{"formula": "cation-anion co-doped m-HfO2 (P21/c), Y on 12.5% of cation sites, F on 6.25% of anion sites", "case": "stress-free, one quasi-random Hf28Y4O60F4 cell", "xc": "HSE06", "remark": "not checked against measurements", "mean optical permittivity": 4.08}